Computed values

DFT (r2SCAN) run on CaBePH (space group P3m1) finished: electron effective mass = 0.54 mₑ
DFT (r2SCAN) run on Rh2CuAl4 (space group R-3m) finished: density of states within about 0.2 eV of the Fermi energy = 0.265 states/eV per atom